- Hg2MnZnS2Se2 (P1), +1.5% biaxial strain in the (001) plane: DFT-PBEsol calculated VBM–CBM gap 0.34 eV
- Ti3Sn2S5Se5 (P3m1), at 8 GPa: HSE06+D3(BJ) calculated VBM–CBM gap 0.00 eV